The etch step (*O)SiF3 + HCOOH(g) → *OH + SiF3(OCHO)(g) (HCOOH breaking the last Si-O back bond; once the site has reacted with 2 HF) on OH-terminated amorphous SiO2 (4.1 OH nm⁻²) (at the Si atom initially coordinated to three F at 1.56, 1.57 and 1.57 Å and one O at 1.60 Å, breaking the 1.60 Å bond, 1.45 nm² supercell) was studied in r²SCAN+rVV10 (remark: one patch of a glass that a learned potential made; one site of one small amorphous model; the surface is metastable, as it has a lower form), where its length of the new O-H bond in the product equals 0.97 Å.